Compound & Space group & System & Functional & Electron affinity [eV] \\
\hline
GaAl4N5 & I4/m & (110) surface, 4.6 Å film & DFT-HSE06 & 3.21 \\
CaO2(010) surface & C2/c & t_film = 7.1 Å & HISS & 1.13 \\
ordered In0.5Ga0.5S(001) surface & C2/c & t_film = 11.9 Å & MGGAC & 3.67 \\
BeP2(001) surface & P41212 & t_film = 17.0 Å & DFT-r2SCAN & 4.05 \\